Computed values

ZnFe2(SeO4)4 (P-1) by r2SCAN+U -> volume 15.7 Å³/atom
tetragonal K₂LiPtF₅ (#123) by r2SCAN+rVV10 -> volume 13.9 Å³/atom
rhombohedral CaHgO₂ (#166) by r2SCAN -> volume 17.2 Å³/atom
tetragonal MgHg₄SeS₄ (#82) by r2SCAN+rVV10 -> volume 25.5 Å³/atom